Calculated properties

Calculations on LaScO2S (P4mm, #99) with r²SCAN yield an energy spacing of the two uppermost valence bands of 0.00 eV.